Within DFT (PBEsol), a neutral missing Ir atom in PtIrMo6 (space group Pm-3, #200) (32-atom simulation cell, with respect to the elemental phases) is found to have a defect formation energy of 3.29 eV.